We ran PBE with spin-orbit coupling in second variation on NaMnWCl6 in R3, No. 146 and found that its anisotropy constant K in PBE is -0.73 MJ/m³, its anisotropy energy per magnetic atom in PBE is -0.492 meV and its orbital moment of the most magnetic atom in PBE is 0.010 μB.
We ran PBE with spin-orbit coupling in second variation on Mn4Ni4PtGa in R-3m, No. 166 and found that its anisotropy constant K in PBE is -1.83 MJ/m³, its anisotropy energy per magnetic atom in PBE is -0.163 meV and its orbital moment of the most magnetic atom in PBE is 0.018 μB.
When Ca2MnRuGe2 in P4/nmm, No. 129 is calculated with PBE with spin-orbit coupling in second variation, the anisotropy constant K in PBE is 0.22 MJ/m³, the anisotropy energy per magnetic atom in PBE is 0.170 meV and the orbital moment of the most magnetic atom in PBE is 0.018 μB.
When RbMoF4 in P4/mbm, No. 127 is calculated with PBE with spin-orbit coupling in second variation, the anisotropy constant K in PBE is 0.30 MJ/m³, the anisotropy energy per magnetic atom in PBE is 0.190 meV and the orbital moment of the most magnetic atom in PBE is -0.084 μB.